GdCo3B2 (space group P6/mmm) by GGA-PBEsol → largest spin polarisation along any direction of a current that phonons alone scatter 0.00 %, size of the mean spin polarisation of a current that phonons alone scatter 0.00 %, phonon-limited resistivity at 300 K along the best direction 6.85 μΩ cm
Mg3ZnO4 (space group Pmn21) by r²SCAN → energy of formation -2.56 eV/atom